W2MoReSe8 (P3m1), +2% uniaxial strain along [1-100] / PBE+D3(BJ) / unit cell dimension a 3.320 Å / cell length c 25.25 Å / crystallographic density D<sub>x</sub> 8.930 g/cm^3 / avg. NN distance r<sub>NN</sub> 2.527 Å / shortest center-to-vertex distance in the Se coordination polyhedron 2.513 Å / longest Se–neighbour distance in the first coordination sphere 2.548 Å
defect chalcopyrite CdAl<sub>2</sub>Te<sub>4</sub> / PBE+D3 / calculated bandgap energy 1.8 eV